Simulation summary

Task: estimate the r²SCAN+rVV10 result for the (110) surface of Cu3SbSe4 (I-42m).
Answer: surface energy 0.45 J/m^2

Q: What does r2SCAN meta-GGA give for the (101) BeGaAlTe4 surface (I-4) (remark: may be polar)?
A: The surface energy is 0.42 J/m^2.

Q: What does r2SCAN meta-GGA give for ZrAsH (P-6m2)?
A: The ρ is 6.65 g/cm³, the energy relative to competing phases is -182 meV/atom and the cohesive energy is 4.70 eV atom⁻¹.

Q: What does HSE06 hybrid DFT give for BiSc3O7 (Cmcm)?
A: The net magnetization is 0.00 Bohr magnetons per atom.